crystal, symmetry, functional, G [GPa], elastic modulus (E) [GPa], Poisson ratio (ν), density ρ [g/cm3], bulk modulus under hydrostatic loading [GPa], universal anisotropy factor AU
TlLuGeS3, P21/m, r²SCAN+rVV10, 19.6, 49.6, 0.27, 5.98, 34.3, 1.1